First-principles data

1. Zr$_2$PbSrO$_6$ [Pmm2], external pressure of 7.5 GPa: PBE atomic volume 14.1 Å^3/atom
2. Cd5ZnS6 [P3m1], +0.5% biaxial strain in the (0001) plane: PBEsol (remark: doubtful) static k value 9.7
3. tetragonal BaTiO3 [P4mm]: WC (remark: doubtful) electron effective mass 0.64 m₀ [lab value: electron mass 6.5 m_e]
4. ordered ZrS$_{0.25}$Se$_{1.75}$ [C2]: r2SCAN atomic volume 33.7 Å^3/atom
5. Al2GaP2As [P3m1], -3% biaxial strain in the (10-10) plane: GW (G0W0@PBE) computed E$_g$ (direct) 2.072 eV
6. Al$_3$Ga$_2$InN$_6$ [Cm], +1% axial strain in the [001] direction: PBEsol orientationally averaged effective hole mass (harmonic average) 0.678 m₀, strain-induced change in total energy 1.082 meV per atom, σ (uniaxial, tension positive) 3.134 GPa
7. Tl$_6$Sb$_5$Bi [P-4m2], -3% axial strain in the [100] direction: r2SCAN average DOS within approximately ±0.4 eV of the Fermi level 0.155 states/eV per atom, strain-induced change in total energy 4.239 meV per atom, σ (uniaxial, tension positive) -1.139 GPa
8. RuPd$_3$Pt$_2$Si$_3$ [Pm], uniaxial strain ∥ [100]: -2.25%, transverse dimensions constant: vdW-DF average DOS within approximately ±0.2 eV of the Fermi level 0.391 states/eV per atom